Computed values

## yttrium nickel silicide (Y2Ni3Si5) (Ibam, no. 72), (110) surface, Y-terminated, with 2 Si beneath
r²SCAN results
vacuum work function: 3.35 eV

## scandium tin silicide (Sc5Sn3Si) (P63/mcm, no. 193), (10-10) surface, Sn-terminated, with Sc beneath
r²SCAN results
vacuum work function: 4.56 eV

## FeB2 (iron diboride) (Pnma, no. 62), (100) surface, terminated by 2 B, with Fe beneath
r²SCAN results
vacuum work function: 5.24 eV

## chromium iridium nitride (Cr3IrN) (Pm-3m, no. 221), (111) surface, terminated by a half layer of N, with Cr3Ir beneath
r²SCAN results
vacuum work function: 4.87 eV

## intermetallic BaGa4 (I4/mmm, no. 139), (101) surface, Ba-terminated, with Ga beneath
r²SCAN results
vacuum work function: 1.91 eV

## intermetallic Th6Mg23 (Fm-3m, no. 225), (110) surface, terminated by 2 Th, with Th2Mg11 beneath
r²SCAN results
vacuum work function: 3.59 eV

## intermetallic Ca5Au2 (C2/c, no. 15), (100) surface, Ca-terminated, with Au beneath
r²SCAN results
vacuum work function: 2.68 eV

## lanthanum rhodium silicide (LaRhSi3) (I4mm, no. 107), (101) surface, La-terminated, with Si beneath
r²SCAN results
vacuum work function: 1.97 eV

## intermetallic VCr2Ga (Ama2, no. 40), (011) surface, terminated by a half layer of V, with Cr2Ga beneath
r²SCAN results
vacuum work function: 3.95 eV

## CsCl-type PtSc, (111) surface, terminated by a half layer of Pt, with Sc beneath
r²SCAN results
vacuum work function: 3.54 eV

## intermetallic Mn2CoAl (F-43m, no. 216), (111) surface, terminated by a half layer of Mn, with Al beneath
r²SCAN results
vacuum work function: 3.81 eV

## strontium iridium indium antimonide (Sr2Ir4InSb3) (P-4m2, no. 115), (101) surface, terminated by a half layer of Sr, with IrSb beneath
r²SCAN results
vacuum work function: 3.09 eV

## VCrMnAl (F-43m), (110) surface, ending in VCrMnAl over VCrMnAl
r²SCAN results
vacuum work function: 4.60 eV

## barium magnesium oxide (Ba3MgO) (Pm-3m, no. 221), (111) surface, O-terminated, with Ba3Mg beneath
r2SCAN+rVV10 results
vacuum work function: 2.79 eV

## R-phase Al30Mg23, (10-11) surface, Al-terminated, with Mg beneath
r²SCAN results
vacuum work function: 3.79 eV

## intermetallic Li2MgIr (P-43m, no. 215), (100) surface, Li3Mg-terminated, with 2 Li beneath
r²SCAN results
vacuum work function: 3.13 eV

## Ca4AuSn3 (P4/mmm), (110) surface, ending in Ca4AuSn3 over Ca4AuSn3
r²SCAN results
vacuum work function: 3.08 eV

## barium bismuth oxide (Ba7Bi3O2) (I4/mmm, no. 139), (101) surface, terminated by a half layer of Ba, with BaO beneath
r2SCAN+rVV10 results
vacuum work function: 2.52 eV

## IrAu4Zn5 (P4/mmm), (101) surface, ending in AuZn over AuZn and IrZn
r²SCAN results
vacuum work function: 4.34 eV

## intermetallic Tb3Al2 (P42/mnm, no. 136), (001) surface, terminated by 2 Tb, with Al beneath
r²SCAN results
vacuum work function: 2.85 eV

## B19 VPt (Pmma), (001) surface, ending in Pt over V
r²SCAN results
vacuum work function: 4.84 eV

## BSi3Ti5 (P63/mcm, no. 193), (0001) surface, Ti3Si3-terminated, with Ti2B beneath
r²SCAN results
vacuum work function: 4.36 eV

## intermetallic LaCr2Al20 (Fd-3m, no. 227), (110) surface, LaCrAl5-terminated, with 5 Al beneath
r²SCAN results
vacuum work function: 3.90 eV

## intermetallic Ca2Ir2In (Immm, no. 71), (011) surface, CaIr-terminated, with CaIr beneath
r²SCAN results
vacuum work function: 3.05 eV